Computed values

the gas-phase dissociation B(SMe)3⁺ → B(SMe)2 + SMe⁺ (rearranged) was studied in ωB97M-V//ωB97X-D3(BJ) (remark: not checked against measurements), where its dissociation energy at 0 K equals 3.46 eV.
A surface F atom (bonded to Ti, and to Hf of the adsorbate; level with the adsorbate-free surface's top heavy atom) beside intact adsorbed HfCl4 on fluorinated anatase TiO2(101), with 5.2 terminal F and 5.2 bridging F per nm² (coverage 0.86 per nm²) was studied in r²SCAN on r²SCAN+rVV10 geometries, where its Bader charge of F (ground state) equals -0.67 e and its Bader charge of F (with the core hole, counting its charge) equals -0.01 e.
Copper in an interstitial position paired with an indium-for-hafnium substitution (Cu_i–In_Hf) in monoclinic hafnium dioxide (#14) (charge -1, spin 1/2, about C1 symmetry, nucleus: Cu with 3 O at 1.96 to 2.27 Å, 1 In at 2.58 Å and 3 Hf at 2.58 to 2.76 Å, part of the defect and with the most spin) was studied in HSE06 (remark: transition-metal guests' couplings missed their lab check; this charge is never the stable one), where its principal ⁶³Cu hyperfine value (smallest in size) equals 1971 MHz, its principal ⁶³Cu hyperfine value (middle in size) equals 2015 MHz, its principal ⁶³Cu hyperfine value (largest in size) equals 2126 MHz and its core-polarization part of the isotropic ⁶³Cu hyperfine coupling equals 8.56 MHz.
Within HSE06 on r²SCAN geometries, an O vacancy holding one H (charge 0; as H on metal; the missing O was bonded to 1 Ga and 2 Zn; nearest metals Zn at 1.2 Å, Ga at 1.7 Å, Zn at 2.5 Å, Zn at 3.3 Å and Ga at 3.4 Å) in amorphous Ga-Zn-O with Ga:Zn = 1:2 (remark: not checked against measurements; a learned potential made the glass; it may ionize in a larger cell; this form is never the stable one in HSE06) is found to have a standard deviation of the whole ESR pattern from In, Ga and H hyperfine splittings of 75.8 mT, a standard deviation of the whole ESR pattern from In, Ga and H hyperfine splittings (without the nucleus that adds most) of 3.6 mT and a participation ratio of the spin (as a share of a cell of about 160 atoms) of 0.041.
A bismuth-for-cadmium substitution (BiCd) in ordered Mg0.75Cd0.25Te (#215) (chemically ordered alloy) was studied in HSE06, where its distance from the Bi atom to its nearest neighbour, Te (charge +1) equals 3.00 Å, its displacement of the Bi atom from the lattice site (charge +1) equals 0.01 Å, its distance from the Bi atom to its nearest neighbour, Te (charge 0) equals 2.98 Å, its displacement of the Bi atom from the lattice site (charge 0) equals 0.79 Å, its distance from the Bi atom to its nearest neighbour, Te (charge -1) equals 3.04 Å and its displacement of the Bi atom from the lattice site (charge -1) equals 1.07 Å.
An O atom (neighbours Zn at 1.93 Å (which has 4 O), Zn at 2.04 Å (4 O), In at 2.20 Å (5 O), In at 2.43 Å (6 O); 2.5 Å from the defect) at an O vacancy holding one H (charge +1; as H on metal; the missing O was bonded to 2 In and 2 Zn; nearest metals Zn at 1.9 Å, In at 2.1 Å, In at 2.2 Å, Zn at 2.3 Å and Zn at 3.0 Å) in amorphous In-Zn-O with In:Zn = 1:1 was studied in LAK ΔSCF on r²SCAN geometries (remark: not checked against measurements; a learned potential made the glass; without the cell's charged background, about 0.2 eV higher per unit of positive charge), where its core-level O 1s binding-energy shift (relative to its element's mean in the defect-free film) equals 0.27 eV.
Within PBEsol on r²SCAN geometries, the recoil ejection of Zn from the surface of rearranged amorphous InGaZnO4 with OH, then modified by replacing OH with Br (3.4 per nm²) (Zn kicked along the outward surface normal, bonded by 3 Zn-O and 1 Zn-Br bonds, 1.80 Å beneath the topmost atom, 1.16 nm² supercell, T = 0 K) (remark: not checked against measurements; a learned potential made the glass) is found to have a frozen-atom removal energy (to take neutral Zn far away with every atom frozen) of 7.16 eV.
The reaction As-Se + NH3 → As-NH2 + H-Se of one molecule with one As-Se bond in As2Se3 glass (attack on the As of an AsSe3 unit at one 2.46 Å bond chosen for a low saddle point, leaving Se shared by 2 As with a bridging angle of 91°) was studied in r²SCAN on r²SCAN+rVV10 geometries (remark: the same calculation in r2SCAN+rVV10 missed its lab check on reaction energies; a learned potential made the glass), where its reaction energy (from the free gas and the empty glass, negative if favourable) equals 0.67 eV.
gaseous NbCl5(py)⁺ (doublet, cation of: pentachloro(pyridine)niobium) was studied in ωB97X-D3(BJ), where its zero-point energy equals 2.706 eV.
Within r2SCAN, an added K atom in a-TaC (largest interstitial voids as initial sites, relaxed, arithmetic mean over sites) (remark: a learned potential made the glass) is found to have a Bader charge of K (at rest) of 0.63 e, a Bader volume of K (at rest) of 14.1 Å³, a magnetic moment of K (at rest) of 0 μB and a distance from K to its nearest atom (at rest) of 2.55 Å.
adsorbed cyclo-CCHCHCHCHCH on the (100) surface of rhodium was studied in optB88-vdW//rev-vdW-DF2 (remark: the same calculation in rev-vdW-DF2 missed its lab check), where its formation energy (against CH4(g) and H2(g)) equals 4.97 eV.
A Si atom (bonded to 3 H and N) of intact adsorbed SiH3(NMe2) on Mo(110), with half a layer of O in threefold hollows (2×1) (coverage 0.89 per nm²) was studied in r²SCAN ΔSCF on r²SCAN+rVV10 geometries (remark: not checked against measurements; at best metastable, as a reacted form is lower), where its core-level Si 2p3/2 binding-energy shift (relative to Si bonded to 3 H and N in gaseous SiH3(NMe2), after adding the adsorbate-free surface's work function) equals -0.88 eV, its initial-state part of the Si 2p3/2 shift (relative to Si bonded to 3 H and N in gaseous SiH3(NMe2), after adding the adsorbate-free surface's work function) equals 1.70 eV and its final-state (screening) part of the Si 2p3/2 shift (relative to Si bonded to 3 H and N in gaseous SiH3(NMe2), after adding the adsorbate-free surface's work function) equals -2.58 eV.
Within ωB97X-D3(BJ), the activated complex through which RuOF4 and AlH(CH3)2 exchange ligands in the gas phase to form RuH(O)F3 and Al(CH3)2F (on the singlet potential energy surface) is found to have a Al-F distance (forming bond) of 2.07 Å and a Al-F Mayer bond order (forming bond) of 0.23.
Within r²SCAN+rVV10//rev-vdW-DF2, SiI2OCH3* → SiIOCH3* + I* on Si-terminated HfSi(210) (b < c < a) (remark: not checked against measurements) is found to have a reaction energy (each species adsorbed separately) of -0.22 eV.
Within LDA on r²SCAN+rVV10 geometries, a shorted capacitor of tetragonal (P4mm) PbTiO3 (001) between Pt(001) electrodes (17 cation planes thick, ending in TiO2, fcc Pt strained to fit the film, abrupt single-domain model, with Al in place of all the outermost cations at its top interface, polarized toward the top interface, reached by spontaneous reversal from the opposite polarity) (remark: not checked against measurements; carriers spilled into the film in r2SCAN+rVV10, so barriers and fields reflect a pinned band edge, not the interface) is found to have an out-of-plane electric field in the film (negative if it opposes the polarization) of -1.9 MV/cm.
A substitutional tin impurity paired with a substitutional boron impurity (SnC–BC) in cubic diamond (carbon) (charge 0, C3v symmetry, atom: the defect's B, with 3 C and 1 Sn as neighbours) was studied in r2SCAN, where its single-atom (Einstein) wavenumber (stiffest axis, with all other atoms held) equals 1038 cm-1, its single-atom (Einstein) wavenumber (middle axis, with all other atoms held) equals 1027 cm-1 and its single-atom (Einstein) wavenumber (softest axis, with all other atoms held) equals 1019 cm-1.